Simulation summary

1. Ni2MoSi2 (P4/mbm, tetragonal): LDA density of states within about 0.4 eV of the Fermi energy 0.271 states/eV per atom
2. Au2ZnGa2 (P63/mmc), Cd substituting for Au, 1 in 12: r²SCAN energy of substitution 0.88 eV
3. Sn8Ge3Si5 (Pm, monoclinic), Bi incorporated on the Sn sublattice (site 7 of 8), 1/16 substitution: vdW-DF2 (remark: doubtful: it includes the strain energy of another functional's geometry) energy of substitution 0.51 eV
4. W3GeSi5 (Fmm2, orthorhombic), As incorporated on the Si sublattice (next to 1 Ge, 4 Si and 5 W), 1/15 substitution: r2SCAN+D3(BJ) (remark: doubtful: it includes the strain energy of another functional's geometry) energy of substitution 1.29 eV